Computed values

crystal; symmetry; case; functional; remark; reduction of the lattice thermal conductivity at 300 K [%]; added thermal resistivity at 300 K [m K/kW]
diamond-cubic Ge; Fd-3m; In on Ge's site, charge -1, no free-carrier scattering, 1e20 defects/cm³; r2SCAN + T-matrix and Boltzmann transport; this method missed its lab check on dopants that give free carriers; 28; 6.4